Calculated properties

Cl at the [1-10] Σ11 (332) symmetric tilt grain boundary in bcc Mo, solute at the Mo site with the most free volume, 1 atom per 0.93 nm² by DFT-r2SCAN (remark: this method missed its lab check) → energy of the segregated solute minus that of the solute on a substitutional site in bulk Mo -1.45 eV
Ru(0001) (clean surface), reaction CoCp2 → C10H9Co* + H* (by C-H scission; CoCp2 = bis(cyclopentadienyl)cobalt), 1.01 nm² supercell, gas pressure 10 Pa by transition-state theory on optB88-vdW//r²SCAN+rVV10 (remark: r2SCAN+rVV10 missed its lab check on sticking probabilities; assumes that the H is carried off) → log10 of the net rate per site in s⁻¹ at 150 °C, ignoring competing reactions 4.3, log10 of the net rate per site in s⁻¹ at 250 °C, ignoring competing reactions 4.2, log10 of the net rate per site in s⁻¹ at 350 °C, ignoring competing reactions 4.2, log10 of the net rate per site in s⁻¹ at 450 °C, ignoring competing reactions 4.2